formula & symmetry & system & method & remark & highest-frequency Γ mode without LO–TO splitting [cm^-1] \\
\hline
antifluorite Mg$_2$Pb & - & -1.5% (001) biaxial strain & PET-OMat-S (machine-learned potential) & without LO-TO splitting & 204 \\
LaCoAl$_2$ & Cmmm, #65 & - & PET-OMat-S (machine-learned potential) & without LO-TO splitting & 352 \\